Simulation summary

Crystal  Space group  Case  Method  Remark  Result
Ti3FeIr2  P4/mmm  (110) surface, 6.2 Å film  PBEsol+DMFT  -  largest lasting moment of a d shell in the paramagnet 2.200 μB; largest instantaneous moment of a d shell 2.530 μB
TlCuMnSe2  I-4m2  In_Mn, 1 of 5 replaced  PBEsol+DMFT  not the ground state  largest lasting moment of a d shell in the paramagnet 4.687 μB; largest instantaneous moment of a d shell 4.722 μB
Ba4Cu3O6Se  Im-3m  neutral Cu vacancy, 28-atom cell  PBEsol+DMFT  -  largest lasting moment of a d shell in the paramagnet 0.037 μB; largest instantaneous moment of a d shell 0.863 μB
Rh2NiSn  Fm-3m  Cu_Ni, 1 of 8 replaced  PBEsol+DMFT  -  largest lasting moment of a d shell in the paramagnet 0.782 μB; largest instantaneous moment of a d shell 1.159 μB
CaMgTi2O6  R3  -  PBEsol+DMFT  -  largest lasting moment of a d shell in the paramagnet 0.000 μB; largest instantaneous moment of a d shell 1.172 μB
L12 PtNi3  Pm-3m  Ga_Pt, 1 of 8 replaced  PBEsol+DMFT  -  largest lasting moment of a d shell in the paramagnet 0.312 μB; largest instantaneous moment of a d shell 1.056 μB
InMnTiS3  Cmcm  -  PBEsol+DMFT  not the ground state  largest lasting moment of a d shell in the paramagnet 3.055 μB; largest instantaneous moment of a d shell 3.342 μB
CrMn2Al  P4/mmm  Ga substituting for Al, 25% Ga  PBEsol+DMFT  -  largest lasting moment of a d shell in the paramagnet 3.004 μB; largest instantaneous moment of a d shell 3.376 μB
CrCo7  Fm-3m  -  PBEsol+DMFT  -  largest lasting moment of a d shell in the paramagnet 0.660 μB; largest instantaneous moment of a d shell 2.202 μB
NbWO4  I41md  -  PBEsol+DMFT  -  largest lasting moment of a d shell in the paramagnet 0.099 μB; largest instantaneous moment of a d shell 1.432 μB
Mn12Ge2SnSi  Fm-3  -  PBEsol+DMFT  -  largest lasting moment of a d shell in the paramagnet 3.298 μB; largest instantaneous moment of a d shell 3.512 μB
Fe2AlB2  P4/mbm  Pb substituting for Al, 1 in 6  PBEsol+DMFT  -  largest lasting moment of a d shell in the paramagnet 0.801 μB; largest instantaneous moment of a d shell 1.810 μB
Ti2W2C3  C2/m  (001) surface plane, 5.1 Å thick film  PBEsol+DMFT  -  largest lasting moment of a d shell in the paramagnet 0.087 μB; largest instantaneous moment of a d shell 1.540 μB; mass enhancement of the quasiparticles 1.051
ZnCrAlS4  Imma  -  PBEsol+DMFT  -  largest lasting moment of a d shell in the paramagnet 3.132 μB; largest instantaneous moment of a d shell 3.333 μB
Mn3Co  P4/mmm  (110) surface, 3.9 Å film  PBEsol+DMFT  -  largest lasting moment of a d shell in the paramagnet 3.327 μB; largest instantaneous moment of a d shell 3.534 μB
brownmillerite dicalcium aluminate  -  Co_Ca, 1 of 8 replaced  PBEsol+DMFT  -  largest lasting moment of a d shell in the paramagnet 2.911 μB; largest instantaneous moment of a d shell 2.928 μB
GeCu2O4  C2/c  Pb_Ge, 1 of 4 replaced  PBEsol+DMFT  -  largest lasting moment of a d shell in the paramagnet 0.877 μB; largest instantaneous moment of a d shell 0.951 μB
Cr2Pd2C  R-3m  (10-11) surface plane, 4.8 Å thick film  PBEsol+DMFT  -  largest lasting moment of a d shell in the paramagnet 3.055 μB; largest instantaneous moment of a d shell 3.392 μB
FeRh4ZnSnPb  I-4m2  -  PBEsol+DMFT  -  largest lasting moment of a d shell in the paramagnet 2.878 μB; largest instantaneous moment of a d shell 3.001 μB
Fe2Pd6Ag  C2/m  -  PBEsol+DMFT  -  largest lasting moment of a d shell in the paramagnet 2.960 μB; largest instantaneous moment of a d shell 3.073 μB
Y2TiNbSi2  P-4m2  neutral V_Ti, 24 atoms per supercell  PBEsol+DMFT  -  largest lasting moment of a d shell in the paramagnet 0.372 μB; largest instantaneous moment of a d shell 1.783 μB
wolframite nickel(II) tungstate  -  (010) surface plane, 11.2 Å thick film  PBEsol+DMFT  not the ground state  largest lasting moment of a d shell in the paramagnet 1.882 μB; largest instantaneous moment of a d shell 1.918 μB
TiPtSe2Te2  Cm  -  PBEsol+DMFT  -  largest lasting moment of a d shell in the paramagnet 0.000 μB; largest instantaneous moment of a d shell 1.524 μB; mass enhancement of the quasiparticles 1.015
Sr2MnS2F2  P-4m2  neutral Mn_Sr, 28 atoms per supercell  PBEsol+DMFT  -  largest lasting moment of a d shell in the paramagnet 4.924 μB; largest instantaneous moment of a d shell 4.932 μB
Hf4Ni3P8  P-4m2  -  PBEsol+DMFT  -  largest lasting moment of a d shell in the paramagnet 0.054 μB; largest instantaneous moment of a d shell 0.978 μB
perovskite rubidium manganese trifluoride  -  -  PBEsol+DMFT  not the ground state  largest lasting moment of a d shell in the paramagnet 4.911 μB; largest instantaneous moment of a d shell 4.919 μB
CrMnRh6  P4/mmm  -  PBEsol+DMFT  -  largest lasting moment of a d shell in the paramagnet 3.432 μB; largest instantaneous moment of a d shell 3.644 μB
Ru2IrCo  P-6m2  Pt_Co, doped with 25% platinum  PBEsol+DMFT  -  largest lasting moment of a d shell in the paramagnet 0.509 μB; largest instantaneous moment of a d shell 1.590 μB
Mn3CuFe2Ge6  C2/m  -  PBEsol+DMFT  -  largest lasting moment of a d shell in the paramagnet 2.216 μB; largest instantaneous moment of a d shell 2.731 μB
Pb2HfRuO6  I4/m  neutral V_Pb, 30 atoms per supercell  PBEsol+DMFT  -  largest lasting moment of a d shell in the paramagnet 2.387 μB; largest instantaneous moment of a d shell 2.694 μB
Ba3ZrFe2O9  P-3m1  -  PBEsol+DMFT  -  largest lasting moment of a d shell in the paramagnet 3.871 μB; largest instantaneous moment of a d shell 4.019 μB
Cu2Sb-type manganese aluminum germanide  -  Sb_Ge, 1 of 8 replaced  PBEsol+DMFT  -  largest lasting moment of a d shell in the paramagnet 2.190 μB; largest instantaneous moment of a d shell 2.739 μB